Simulation summary

At the WC level, In₄AlPSb₄ in Imm2, no. 44 shows an electronic density of states near the Fermi level (within about 0.2 eV) of 0.014 states/eV per atom. At the BEEF-vdW level, GeSiCSn (010) in Pmm2, no. 25 (9.4 Å film) shows an electronic density of states near the Fermi level (within about 0.2 eV) of 0.328 states/eV per atom. At the DFT (PBEsol) level, the (0001) surface of D019 MoCo3 in P63/mmc (8.1 Å film) shows an electronic density of states near the Fermi level (within about 0.2 eV) of 1.077 states/eV per atom, a spin polarization P close to the Fermi level of -35.30 % and a maximum local spin moment of 0.615 μB. At the vdW-DF-C09 level, a (101)-oriented slab of RuIrCu (about 10 Å thick, with Rh for the outermost Cu) shows an electronic density of states near the Fermi level (within about 0.2 eV) of 1.071 states/eV per atom.